Calculated properties

compound; case; method; remark; result
amorphous In-Ga-Zn oxide (In:Ga:Zn = 10:1:1); "O atom (bonded to 3 In; 2.61 Å from the defect) at interstitial H (charge +1; as a hydroxyl; nearest metals In at 2.5 Å, In at 2.6 Å, In at 2.8 Å, In at 2.9 Å and In at 2.9 Å)"; HSE06 on r2SCAN geometries; "such values missed their lab check; a learned potential made the glass; the structure isn't a minimum in HSE06; includes a lasting rearrangement of the glass"; ¹⁷O QCC (C_Q) 6.00 MHz
InGaZnO₄ (amorphous, low density, 5.24 g/cm³); O atom (bonded to 1 In and 2 Zn at 1.87 to 2.09 Å), defect-free, melt-quenched sample 1; r2SCAN with semicore states; "such values missed their lab check; a learned potential made the glass"; ¹⁷O QCC (C_Q) 5.42 MHz
a-InGaO (In:Ga = 3:1); "O atom (bonded to 3 In; 3.33 Å from the defect) at an O vacancy holding one H (charge +1; as H on metal; the missing O was bonded to 3 In and 1 Ga; nearest metals Ga at 1.7 Å, In at 2.2 Å, In at 2.5 Å, Ga at 3.3 Å and In at 3.4 Å)"; HSE06 on r2SCAN geometries; "such values missed their lab check; a learned potential made the glass"; ¹⁷O QCC (C_Q) 4.36 MHz
amorphous In-Ga-Zn oxide (In:Ga:Zn = 5:1:6); O atom (bonded to 3 In and 1 Zn at 1.94 to 2.25 Å), defect-free, quenched sample 3; r2SCAN with semicore states; "such values missed their lab check; a learned potential made the glass; the sign means little, as η is near 1"; ¹⁷O QCC (C_Q) -1.91 MHz
a-InGaZnO (In:Ga:Zn = 2:2:1); "O atom (bonded to 3 In and 1 Ga; to 2 In and 1 Ga without the defect; 3.49 Å from the defect) at interstitial H (charge +1; as a hydroxyl; nearest metals Zn at 2.3 Å, In at 2.5 Å, Zn at 2.6 Å, In at 2.6 Å and In at 2.8 Å)"; LAK on r2SCAN geometries; "such values missed their lab check; a learned potential made the glass"; ¹⁷O QCC (C_Q) -3.42 MHz
a-InGaZnO (In:Ga:Zn = 2:1:2); "O atom (bonded to 2 In and 2 Zn; 3.14 Å from the defect) at an O vacancy (charge 0; the missing O was bonded to 2 In and 2 Zn; nearest metals In at 2.0 Å, In at 2.2 Å, Zn at 2.6 Å, Zn at 3.1 Å and In at 3.7 Å)"; r²SCAN; "such values missed their lab check; a learned potential made the glass; it may ionize in a larger cell"; "¹⁷O QCC (C_Q) 2.19 MHz; asymmetry ηQ of the quadrupole coupling tensor 0.64"
a-InGaO (In:Ga = 1:2); O atom (bonded to 3 Ga at 1.86 to 1.89 Å), defect-free, melt-quenched sample 1; HSE06 on r2SCAN geometries; "such values missed their lab check; a learned potential made the glass"; ¹⁷O QCC (C_Q) 3.75 MHz
a-InGaZnO (In:Ga:Zn = 4:2:3); "O atom (bonded to 2 In and 1 Ga; 3.71 Å from the defect) at an O vacancy (charge +2; the missing O was bonded to 2 In and 2 Zn; nearest metals Zn at 2.3 Å, In at 2.5 Å, Zn at 2.6 Å, In at 3.1 Å and In at 3.3 Å)"; r²SCAN; "such values missed their lab check; a learned potential made the glass; the sign means little, as η is near 1"; "¹⁷O QCC (C_Q) -3.24 MHz; asymmetry ηQ of the quadrupole coupling tensor 0.95"
amorphous In-Ga-Zn oxide (In:Ga:Zn = 3:1:2); O atom (bonded to 1 In and 2 Ga at 1.84 to 2.18 Å), defect-free, quenched sample 3; r2SCAN with semicore states; "such values missed their lab check; a learned potential made the glass"; ¹⁷O QCC (C_Q) 5.02 MHz
amorphous In-Ga-Zn oxide (In:Ga:Zn = 1:1:2); "O atom (bonded to 1 Ga and 3 Zn; 3.21 Å from the defect) at an O vacancy holding two H (charge +2; as one H on metal and a hydroxyl; the missing O was bonded to 3 In and 1 Zn; nearest metals Zn at 1.9 Å, In at 2.0 Å, In at 2.3 Å, In at 2.9 Å and Zn at 3.7 Å)"; r²SCAN; "such values missed their lab check; a learned potential made the glass; the sign means little, as η is near 1"; "¹⁷O QCC (C_Q) -2.26 MHz; asymmetry ηQ of the quadrupole coupling tensor 0.97"
a-InGaZnO (In:Ga:Zn = 1:1:4); "O atom (bonded to 1 In, 1 Ga and 2 Zn; 3.69 Å from the defect) at interstitial H (charge -1; as a hydroxyl; nearest metals Zn at 2.3 Å, In at 2.6 Å, Ga at 2.7 Å, In at 2.8 Å and Ga at 2.8 Å)"; r²SCAN; "such values missed their lab check; a learned potential made the glass; it may ionize in a larger cell; metals trap two of the electrons, and in HSE06 such forms are almost never as stable as charge +1"; "¹⁷O QCC (C_Q) -1.80 MHz; asymmetry ηQ of the quadrupole coupling tensor 0.57"
a-InGaZnO (In:Ga:Zn = 5:1:3); "O atom (of a hydroxyl; neighbours In at 2.20 Å (which has 6 O), In at 2.29 Å (5 O); H at 0.982 Å; 0.98 Å from the defect) at interstitial H (charge -1; as a hydroxyl; nearest metals In at 2.5 Å, In at 2.6 Å, In at 2.6 Å, In at 2.7 Å and Zn at 3.4 Å)"; LAK on r2SCAN geometries; "such values missed their lab check; a learned potential made the glass; it may ionize in a larger cell; metals trap two of the electrons, and in HSE06 such forms are almost never as stable as charge +1; includes a lasting rearrangement of the glass; the sign means little, as η is near 1"; "¹⁷O QCC (C_Q) 5.82 MHz; asymmetry ηQ of the quadrupole coupling tensor 0.97"
a-GaZnO (Ga:Zn = 1:1); "O atom (bonded to 4 Zn; 3.14 Å from the defect) at an O vacancy holding two H (charge +2; as one H on metal and a hydroxyl; the missing O was bonded to 2 Ga and 2 Zn; nearest metals Ga at 1.8 Å, Zn at 2.6 Å, Zn at 2.9 Å, Ga at 3.0 Å and Zn at 3.1 Å)"; HSE06 on r2SCAN geometries; "such values missed their lab check; a learned potential made the glass"; ¹⁷O QCC (C_Q) 1.76 MHz
amorphous In-Ga-Zn oxide (In:Ga:Zn = 1:3:2); O atom (bonded to 1 In, 2 Ga and 1 Zn at 1.89 to 2.28 Å), defect-free, quenched sample 4; LAK on r2SCAN geometries; "such values missed their lab check; a learned potential made the glass"; ¹⁷O QCC (C_Q) -2.89 MHz
amorphous In-Ga-Zn oxide (In:Ga:Zn = 2:3:1); "O atom (bonded to 3 Ga; 3.70 Å from the defect) at an O vacancy (charge 0; the missing O was bonded to 1 In and 2 Ga; nearest metals In at 1.4 Å, Ga at 2.0 Å, Ga at 2.5 Å, Zn at 3.5 Å and Ga at 3.5 Å)"; LAK on r2SCAN geometries; "such values missed their lab check; a learned potential made the glass"; ¹⁷O QCC (C_Q) 4.53 MHz
amorphous Ga2O3; O atom (bonded to 3 Ga at 1.85 to 1.94 Å) (the lower in coupling of 2 such), defect-free, quenched sample 1; r2SCAN with semicore states; "such values missed their lab check; a learned potential made the glass; the sign means little, as η is near 1"; ¹⁷O QCC (C_Q) 4.20 MHz
a-GaZnO (Ga:Zn = 1:5); "O atom (bonded to 4 Zn; 4.00 Å from the defect) at an O vacancy holding two H (charge +2; as one H on metal and a hydroxyl; the missing O was bonded to 4 Zn; nearest metals Zn at 2.1 Å, Zn at 2.2 Å, Zn at 2.3 Å, Zn at 2.8 Å and Zn at 3.7 Å)"; r²SCAN; "such values missed their lab check; a learned potential made the glass"; "¹⁷O QCC (C_Q) 1.38 MHz; asymmetry ηQ of the quadrupole coupling tensor 0.54"
a-GaZnO (Ga:Zn = 1:2); "O atom (bonded to 4 Zn; 3.72 Å from the defect) at an O vacancy holding one H (charge -1; as H on metal; the missing O was bonded to 1 Ga and 3 Zn; nearest metals Zn at 1.5 Å, Zn at 1.6 Å, Zn at 1.8 Å, Zn at 2.0 Å and Zn at 3.3 Å)"; r²SCAN; "such values missed their lab check; a learned potential made the glass; metals trap two of the electrons, and in HSE06 such forms are almost never as stable as charge +1"; "¹⁷O QCC (C_Q) -2.42 MHz; asymmetry ηQ of the quadrupole coupling tensor 0.57"
a-InZnO (In:Zn = 1:1); O atom (bonded to 4 In at 2.15 to 2.32 Å), defect-free, melt-quenched sample 1; r2SCAN with semicore states; "such values missed their lab check; a learned potential made the glass"; ¹⁷O QCC (C_Q) -2.97 MHz
a-InGaZnO (In:Ga:Zn = 3:1:1); "O atom (bonded to 1 In, 2 Ga and 1 Zn; 3.29 Å from the defect) at interstitial H (charge +1; as a hydroxyl; nearest metals In at 2.5 Å, Ga at 2.6 Å, In at 2.7 Å, In at 2.7 Å and In at 2.8 Å)"; r²SCAN; "such values missed their lab check; a learned potential made the glass; the sign means little, as η is near 1"; "¹⁷O QCC (C_Q) 1.61 MHz; asymmetry ηQ of the quadrupole coupling tensor 0.98"